{"compound": "amorphous In-Ga-Zn oxide (In:Ga:Zn = 5:1:3)", "system": "In atom (bonded to 5 O; 3.33 Å from the defect) at interstitial H (charge +1; as a hydroxyl; nearest metals In at 2.5 Å, In at 2.6 Å, In at 2.7 Å, In at 2.7 Å and In at 3.0 Å)", "method": "LAK on r2SCAN geometries", "remark": "such values missed their lab check, which had only other elements; a learned potential made the glass; the sign means little, as η is near 1", "C_Q(¹¹⁵In) [MHz]": -215}
{"compound": "O⁻ production by DEA to gas-phase AlOF2 with AlF2 as the neutral fragment", "method": "CCSD(T)//ωB97X-D3(BJ)", "remark": "not checked against measurements", "thermochemical threshold Eth(0 K) [eV]": 3.16}